Simulation summary

With r2SCAN+rVV10, we obtain for a substitutional Mg impurity at the Ti site in CaTi$_2$O$_4$ [Cmcm] (1/12 substitution) a substitution energy E$_{sub}$ of -0.31 eV.

Calculations on HgZn$_3$S$_3$Te [P3m1] with EV93 yield a hole eff. mass (directional harmonic avg.) of 0.304 m0.